Simulation summary

When substitutional aluminum on the silicon site (site 2 of 4) in monoclinic Zr<sub>3</sub>TiSi<sub>4</sub> [Pm] (1 in 16) is calculated with DFT-r2SCAN, the lattice constant a is 5.267 Å, the unit-cell edge length b is 3.761 Å, the lattice parameter c is 6.913 Å, the average bond length at the dopant site (9 nearest neighbors) is 2.727 Å and the volume change per atom is 0.742 %.

When the (100) surface plane of orthorhombic InGaPAs [Pmn2<sub>1</sub>] (6.2 Å film) is calculated with DFT-PBE, the surface energy per unit area is 0.60 J/m².

We ran DFT-r2SCAN on the (10-10) surface of BaCu [P63/mmc] (11.6 Å film) and found that its computed band-gap energy is 0.00 eV.

When cubic WCo<sub>2</sub> [Fd-3m] is calculated with rVV10 (remark: doubtful: it includes the strain energy of another functional's geometry), the enthalpy of formation is 0.03 eV per atom.

When a neutral zirconium antisite on the titanium site (site 2 of 2) in tetragonal HfZrTi<sub>2</sub>O<sub>8</sub> [I-4] (24-atom cell, from the pure elements) is calculated with SevenNet-0 (machine-learned potential), the defect formation enthalpy ΔH<sub>f</sub> is -0.38 eV.

We ran DFT-PBEsol on the (100) surface plane of tetragonal Si<sub>5</sub>C [I-4m2] (5.4 Å film, hydrogen-capped) and found that its conduction band minimum below the vacuum level is 3.90 eV.

We ran DFT-PBE on a (11-20) film of PdAu (about 8 Å thick) and found that its average DOS within approximately ±0.2 eV of the Fermi level is 0.906 states/eV per atom.

We ran DFT-PBEsol on substitutional antimony on the tantalum site in trigonal TaSi<sub>2</sub>C<sub>3</sub> [P3m1] (1 in 4) and found that its average DOS within approximately ±0.4 eV of the Fermi level is 0.319 states/eV per atom.

When monoclinic scandium tantalate (ScTaO<sub>4</sub>) [P2<sub>1</sub>] is calculated with DFT-PBEsol, the density is 7.425 g/cm³, the mean nearest-neighbour distance is 2.013 Å, the lattice constant a is 4.999 Å, the unit-cell edge length b is 5.059 Å, the lattice parameter c is 5.202 Å and the conventional unit-cell parameter β is 99.71 degrees.

When a free-standing 2D crystal of trigonal GeSSe [P3m1] (1 layer) is calculated with RPBE+D3 (remark: doubtful), the ionisation energy is 5.59 eV.

When tetragonal HfSnSi<sub>2</sub>O<sub>8</sub> [I-4m2] is calculated with MS2, the directionally averaged hole effective mass (harmonic mean) is 2.278 m0.

We ran RPBE on the (100) surface plane of tetragonal HfCoNiSi<sub>2</sub> [I-4m2] (3.7 Å film) and found that its workfunction is 4.09 eV.

When a neutral oxygen vacancy in cubic Na<sub>3</sub>OCl [Pm-3m] (40-atom cell, from the pure elements) is calculated with vdW-DF-C09 (remark: doubtful: it includes the strain energy of another functional's geometry), the defect formation enthalpy ΔH<sub>f</sub> is 5.39 eV.

We ran PET-OMat-S (machine-learned potential) on the (110) surface plane of cubic ScAuGe [F-43m] (8.9 Å film) and found that its surface energy per unit area is 1.30 J/m².

We ran DFT-PBEsol on a 2D sheet of WNbTe4 (remark: doubtful) and found that its enthalpy of formation is -0.24 eV per atom.

We ran DFT-PBEsol on Ga substituting for Ge (next to 1 Mo, 5 Si and 4 W) in WMoGe2Si2 [P4mm] (25% Ga) and found that its lattice constant a is 3.241 Å, its lattice parameter c is 8.080 Å, its average bond length at the dopant site (10 nearest neighbors) is 2.675 Å and its volume change per atom is 0.204 %.